{"compound": "CsAsS2", "space_group": "#9", "method": "HSE06", "calculated smallest direct gap [eV]": 3.50}
{"compound": "Ag2AuAsS4", "space_group": "Pmn21", "method": "HSE06", "calculated smallest direct gap [eV]": 1.67}
{"compound": "In3SbSe3", "space_group": "#160", "method": "HSE06", "calculated smallest direct gap [eV]": 0.50}
{"compound": "brownmillerite GaScSr2O5", "method": "HSE06", "calculated smallest direct gap [eV]": 4.51}
{"compound": "silver gold bromide (AgAuBr2)", "space_group": "#12", "method": "HSE06", "calculated smallest direct gap [eV]": 2.51}
{"compound": "AgZnAsS4", "space_group": "I-4", "method": "HSE06", "calculated smallest direct gap [eV]": 2.78}
{"compound": "beryllium manganese oxide (BeMnO2)", "space_group": "#33", "method": "HSE06", "calculated smallest direct gap [eV]": 4.27, "density [g cm⁻³]": 4.20}
{"compound": "potassium chromium hydride (K3CrH5)", "space_group": "#123", "method": "r2SCAN", "calculated smallest direct gap [eV]": 1.62}